compound & symmetry & case & theory & ΔE relative to the Cm ordered structure (56% unlike pairs) [meV per atom] \\
\hline
ordered Mg$_{0.5}$Zn$_{0.5}$O & Cm, no. 8 & ordering with Cm symmetry, 50% of pairs unlike & DFT (PBEsol) & 0.525 \\